| Compound | Symmetry | Theory | Remark | Total energy with respect to the P-4m2 structure [meV atom⁻¹] |
|---|---|---|---|---|
| BeHgS2 | I-42d | TPSS | doubtful: it includes the strain energy of another functional's geometry | -51.35 |